Within r2SCAN, the Ca_Hf–S_O complex in m-HfO2 (charge 0, on the O site with 3 Hf at 2.04 to 2.14 Å) is found to have a Bader atomic charge at a single Hf site (distance to defect centre: 4.7 Å) of 2.64 e.